1. Al1 V2 (space group Cmcm, orthorhombic), at 3 GPa: DFT-PBEsol lowest Γ-point phonon frequency excluding acoustic modes (imaginary reported as negative) 162.7 1/cm
2. L12 VPd3: hybrid DFT (HSE06) (remark: not the ground state; doubtful) lowest Γ-point phonon frequency excluding acoustic modes (imaginary reported as negative) 127.2 1/cm
3. MgRhAl (space group P-62m): PET-MAD-S 1.6 (machine-learned potential) lowest Γ-point phonon frequency excluding acoustic modes (imaginary reported as negative) 114.6 1/cm
4. Ag1 Au1 Ni1 Sr1 (space group R3m, rhombohedral): DFT-PBEsol lowest Γ-point phonon frequency excluding acoustic modes (imaginary reported as negative) 65.80 1/cm
5. Cu1 O3 Sr2 (space group Immm, orthorhombic), +2.4% biaxial strain in the (001) plane: hybrid DFT (HSE06) lowest Γ-point phonon frequency excluding acoustic modes (imaginary reported as negative) 112.6 1/cm
6. Hf1 Hg1 Te2 (space group P3m1, trigonal): PET-OMat-S (machine-learned potential) lowest Γ-point phonon frequency excluding acoustic modes (imaginary reported as negative) 10.07 1/cm
7. Ge5 O3 Zr1 (space group P31m, trigonal): DFT (r2SCAN) lowest Γ-point phonon frequency excluding acoustic modes (imaginary reported as negative) -40.10 1/cm
8. ordered Ge0.125Si0.875 (space group Cm, monoclinic): PBEsol+SOC lowest Γ-point phonon frequency excluding acoustic modes (imaginary reported as negative) 89.97 1/cm
9. Cs6 S1 Se1 Te2 (space group P3, trigonal): DFT-PBEsol lowest Γ-point phonon frequency excluding acoustic modes (imaginary reported as negative) 40.59 1/cm, direction-averaged optical dielectric constant 4.166, mean long-wavelength refractive index 2.041, optical birefringence (extraordinary minus ordinary) 0.049
10. As3 Se2 (space group R-3m, rhombohedral): BEEF-vdW lowest Γ-point phonon frequency excluding acoustic modes (imaginary reported as negative) 29.00 1/cm
11. HfCoGe2 (space group P4/nmm), +1.5% biaxial strain in the (110) plane: DFT-PBEsol lowest Γ-point phonon frequency excluding acoustic modes (imaginary reported as negative) 92.11 1/cm
12. Ba1 Bi4 Cs4 Sr3 (space group I-42m, tetragonal), +0.8% biaxial strain in the (001) plane: hybrid DFT (HSE06) lowest Γ-point phonon frequency excluding acoustic modes (imaginary reported as negative) 22.88 1/cm